First-principles data

Compound; Symmetry; Functional; Result
ordered TiIn0.75Al0.25; P4/mmm; r2SCAN; ρλ along the worst axis 72.2 ×10⁻¹⁶ Ω m²
Rh2TaGe; Cmcm; r2SCAN; ρλ along the worst axis 46.5 ×10⁻¹⁶ Ω m²
SrPt2Cd4; P4_2/mnm; r2SCAN; ρλ along the worst axis 18.6 ×10⁻¹⁶ Ω m²
Mg3RhAu2Ga3; P-62m; r2SCAN; ρλ along the worst axis 17.4 ×10⁻¹⁶ Ω m²
Sc2MnIr3; P6_3/mmc; r2SCAN; ρλ along the worst axis 35.5 ×10⁻¹⁶ Ω m²
SrNi2Sb2; P4/nmm; r2SCAN; ρλ along the worst axis 31.5 ×10⁻¹⁶ Ω m²
Ta2Nb5Ga; I4/mmm; r2SCAN; ρλ along the worst axis 12.2 ×10⁻¹⁶ Ω m²
CaAgZn11; C2/m; r2SCAN; ρλ along the worst axis 12.9 ×10⁻¹⁶ Ω m²
MgPd4Sb2; P4/mmm; r2SCAN; ρλ along the worst axis 10.1 ×10⁻¹⁶ Ω m²
Fe3GaAl; R-3m; r2SCAN; "ρλ along the worst axis 20.3 ×10⁻¹⁶ Ω m²; degree of transport spin polarisation 59 %"
Mn4Ni15Sb; P4/mmm; r2SCAN; "ρλ along the worst axis 21.2 ×10⁻¹⁶ Ω m²; degree of transport spin polarisation 66 %"
CaHfNi2; P4/mmm; r2SCAN; ρλ along the worst axis 14.4 ×10⁻¹⁶ Ω m²
CdNp2F11; Ibam; r²SCAN+U; "ρλ along the worst axis 538 ×10⁻¹⁶ Ω m²; degree of transport spin polarisation 100 %"
LaNi8P2; C2/m; r2SCAN; ρλ along the worst axis 21.0 ×10⁻¹⁶ Ω m²
Cu3Ag; Pmmm; r2SCAN; ρλ along the worst axis 8.42 ×10⁻¹⁶ Ω m²
TiNbCu2Sn4; P4mm; r2SCAN; ρλ along the worst axis 62.0 ×10⁻¹⁶ Ω m²